Computed values

NbW2Mo3 (C2/m), -0.8% biaxial strain in the (001) plane by GGA-PBE => density of states within about 0.2 eV of the Fermi level 0.476 states/eV per atom
AsVSe₄ (P6̄m2, #187) by PBE+D3(BJ) => density of states within about 0.2 eV of the Fermi level 0.349 states/eV per atom, spin polarisation near the Fermi level -24.16 %, largest spin moment on one atom 0.939 μB
SnCd2SeTe2 (Cm), on the lattice of SnGe2SeTe2 by GGA-PBE => density of states within about 0.2 eV of the Fermi level 0.244 states/eV per atom
Co₂Ni₂SiGe₃ (Pm, #6), on the lattice of Pd2Ni2SiGe3 by LAK => density of states within about 0.2 eV of the Fermi level 0.390 states/eV per atom